DFT results

phenol adsorbed on amorphous Al2O3 with 7.2 OH per nm² (0.90 intact molecules per nm²) was studied in r²SCAN+rVV10 (remark: one small patch, and a learned potential made the glass; the surface is metastable, as it has a lower form), where its E_def(surface) equals 0.30 eV, its adsorbate strain energy (distortion/interaction analysis) equals 0.09 eV, its interaction energy between the deformed adsorbate and the deformed surface equals -1.58 eV and its nonlocal dispersion contribution to the adsorption energy equals -0.42 eV.

SiH2I2 adsorbed on silicon (100)-(2×1) terminated with one Cl per dimer atom (0.85 intact molecules per nm²) was studied in r²SCAN+rVV10 (remark: at best metastable, as a reacted form is lower in r2SCAN+rVV10), where its E_def(surface) equals 0.00 eV, its adsorbate strain energy (distortion/interaction analysis) equals 0.00 eV, its interaction energy between the deformed adsorbate and the deformed surface equals -0.33 eV, its nonlocal dispersion contribution to the adsorption energy equals -0.24 eV, its adsorption ΔZPE equals 0.01 eV and its top harmonic vibrational wavenumber of the adsorbate equals 2262 cm⁻¹.

Within r²SCAN+rVV10, atomic Cl adsorbed on α-cristobalite SiO2(101) with 4.9 F per nm² (θ = 0.61 nm⁻²) is found to have an E_def(surface) of 0.01 eV, an interaction energy between the deformed adsorbate and the deformed surface of -0.24 eV, a nonlocal dispersion contribution to the adsorption energy of -0.11 eV and an adsorption ΔZPE of 0.01 eV.